[PBEsol] wurtzite aluminum phosphide (space group No. 186), under biaxial strain of -2.25% in the (0001) plane: static dielectric constant ε0 = 11; vs observed: unstrained AlP (zincblende, F-43m): static permittivity 9.8